DFT results

[DFT-HSE06] Y2RhNi3Ga4 (C222, no. 21), Co_Ni (4-fold site), substitution level 1/9: substitution energy = 0.9 eV
[SG4] W2TiSiC4 (P3m1), N substituting for C (next to 4 W), 1 in 16 (remark: doubtful: it includes the strain energy of another functional's geometry): substitution energy = -1.3 eV
[DFT (LDA)] WNbS4 (P-6m2, no. 187), Re_Nb, substitution level 1/4 (remark: doubtful: it includes the strain energy of another functional's geometry): substitution energy = 0.5 eV
[DFT-PBEsol] Hf3ZrC2N2 (R3m, no. 160), O_C (next to 3 Hf and 3 Zr), substitution level 1/8: substitution energy = -3.2 eV
[DFT-PBEsol] SnSi3 (Pm, no. 6), Sb_Sn (site 3 of 3), substitution level 1/6: substitution energy = 0.2 eV
[DFT-PBEsol] Ti3Ni4 (R-3, no. 148), Hf_Ti, substitution level 1/12: substitution energy = -0.1 eV
[DFT-PBEsol] molybdenum mononitride (P6_3/mmc, no. 194), Sr_Mo (site 1 of 2), substitution level 1/16: substitution energy = 1.8 eV
[DFT-HSE06] cotunnite HfO2 (Pnma), Te substituting for Hf, 1 in 8 (remark: doubtful): substitution energy = 8.8 eV
[vdW-DF2] Pt2Cu5Zn (Pbam, no. 55), Ga_Cu (site 3 of 3), substitution level 1/20 (remark: doubtful: it includes the strain energy of another functional's geometry): substitution energy = -0.2 eV
[vdW-DF] TiAl2 (Cmmm), Sb substituting for Ti, 1 in 12 (remark: doubtful: it includes the strain energy of another functional's geometry): substitution energy = 3.0 eV
[DFT-PBEsol] Ga3AlAs2Sb2 (Pm, no. 6), In_Ga (site 3 of 3), substitution level 1/12: substitution energy = 0.4 eV
[HSE06+D3(BJ)] Sn4PtS8Se2 (P3m1, no. 156), As_Se (next to 3 Pt), substitution level 1/6 (remark: doubtful: it includes the strain energy of another functional's geometry): substitution energy = 1.0 eV
[DFT-PBEsol] TaSiC2 (P-4m2), Nb substituting for Ta, 1 in 8: substitution energy = 0.2 eV
[DFT (LDA)] Sr3Fe3Si2NbO14 (P321), Sb substituting for Si, 1 in 6 (remark: not the ground state; doubtful: it includes the strain energy of another functional's geometry): substitution energy = 6.5 eV
[DFT-PBEsol] Cd3SbBr3 (Pm, no. 6), Li_Cd (site 1 of 3), substitution level 1/12 (remark: doubtful): substitution energy = -1.2 eV
[DFT-r2SCAN] Mo2SeTe3 (P2/m, no. 10), P_Se, substitution level 1/4 (remark: doubtful: it includes the strain energy of another functional's geometry): substitution energy = 1.1 eV